| Formula | Symmetry | Case | Method | Remark | Result |
|---|---|---|---|---|---|
| Hf3Mn2Pd | P4/mmm | (110) surface, 6.7 Å film | PBEsol+DMFT | - | highest long-lived on-site d-electron moment in the paramagnetic (PM) phase 1.984 Bohr magnetons; maximum instantaneous local moment of a d shell 2.672 Bohr magnetons; quasiparticle mass enhancement factor m*/mb 2.626 |
| Nb3Rh | P4/mmm | - | vdW-DF3-opt1 | - | DOS within ~0.4 eV of EF 0.924 states/eV per atom |
| CuNiZn2Ge | P2/m | - | r2SCAN | - | heat of formation -0.1 eV per atom |
| ZrIrCoZn | F-43m | - | r²SCAN+rVV10 | doubtful: a missing or small moment may come from starting with too little spin, or none | DOS within ~0.4 eV of EF 0.338 states/eV per atom |